Calculated properties

DFT-PBEsol run on ordered Ga₀.₅Al₀.₅N (#122), (001)-plane biaxial strain: -1.5% finished: E(ε) − E(0) = 4.504 meV per atom, mean biaxial stress (tension positive) = -4.218 GPa
LAK run on zincblende AlAs (#216), +3% [110] uniaxial strain, lateral dimensions fixed finished: E(ε) − E(0) = 9.165 meV per atom, uniaxial stress (tension positive) = 4.064 GPa
rev-vdW-DF2 run on cubic KO₃Ta, under uniaxial strain of -2% in the [111] direction finished: E(ε) − E(0) = 4.356 meV per atom, uniaxial stress (tension positive) = -5.493 GPa
DFT-r2SCAN run on delafossite AgAlO₂ (#166), (101̄0)-plane biaxial strain: +1.5% finished: E(ε) − E(0) = 6.293 meV per atom, mean biaxial stress (tension positive) = 6.137 GPa
PET-OMat-S (machine-learned potential) run on ordered YSc₀.₅In₀.₅N₂ (#65), biaxially strained by +2.4% in the (001) plane, cell otherwise fixed finished: E(ε) − E(0) = 17.98 meV per atom, mean biaxial stress (tension positive) = 8.410 GPa
AM05 run on In4Sn (C2/m), -1.5% biaxial strain in the (001) plane (remark: doubtful) finished: E(ε) − E(0) = 3.995 meV per atom
DFT-r2SCAN run on PdSn2 (Fm-3m), -3% uniaxial strain along [001] (remark: doubtful) finished: E(ε) − E(0) = 3.430 meV per atom
DFT-PBEsol run on rhombohedral BaO₃Ti, under uniaxial strain of -0.8% in the [11̄00] direction finished: E(ε) − E(0) = 0.552 meV per atom, uniaxial stress (tension positive) = -1.587 GPa